formula	functional	remark	reaction energy with each species adsorbed separately [eV]
SiH2Br* dissociation to SiHBr* + H* at the (321) surface of molybdenum	optB88-vdW//rev-vdW-DF2	not checked against measurements	-0.71
dissociation of SiH3N(C(CH3)(NCH(CH3)2))(CH(CH3)2)* into SiH2N(C(CH3)(NCH(CH3)2))(CH(CH3)2)* and H* on the Si-terminated CoSi2(111) surface	RPBE//rev-vdW-DF2	not checked against measurements	-1.53
decomposition of adsorbed CCHCHCHCC to adsorbed CCHCHCHC and adsorbed atomic carbon on the Rh(211) surface	r2SCAN+rVV10//rev-vdW-DF2	not checked against measurements; the slab's lower magnetic state isn't used	-0.75
the reaction CH3N(C)CH3* → CH3N(C)CH2* + H* on W(110)	RPBE//rev-vdW-DF2	not checked against measurements	-0.26